First-principles data

formula, space group, functional, formation energy [eV per atom], experiment
TiN, P63/mmc, r²SCAN, -1.9, TiN (Fm-3m): formation enthalpy = -336.07 kJ/mol (298 K)
rubidium palladium antimonide RbPd5Sb3, Cmcm, r²SCAN, -0.5, -